Calculated properties

* CaMg2VF8 in Cmmm, at 300 K: r2SCAN+U frequency at which the normalised accumulated lattice thermal conductivity for 100 nm crystallites reaches 50% 123 cm^-1, frequency at which the normalised accumulated lattice thermal conductivity for 100 nm crystallites reaches 90% 288 cm^-1